{"formula": "SrSn", "sg": "Cmcm", "xc": "r²SCAN", "interband imaginary permittivity ε″ at 0.5 eV": 6.5, "interband imaginary permittivity ε″ at 0.75 eV": 7.5, "interband imaginary permittivity ε″ at 1 eV": 5.1, "interband imaginary permittivity ε″ at 1.25 eV": 3.4, "interband imaginary permittivity ε″ at 1.5 eV": 5.9, "interband imaginary permittivity ε″ at 2 eV": 18}
{"formula": "NaLa(SO4)2", "sg": "P-1", "xc": "r²SCAN shifted to the HSE06 gap", "photon energy at which the direct absorption coefficient reaches 1 μm⁻¹ [eV]": 7.56, "calculated absorption edge offset above Eg [eV]": 0.05, "photon energy at which the direct absorption coefficient reaches 10 μm⁻¹ [eV]": 7.86, "direct absorption coefficient at 589 nm [per μm]": 0.00, "maximum theoretical PV efficiency for a 0.5-micrometer-thick absorber (direct absorption only) [%]": 0.0}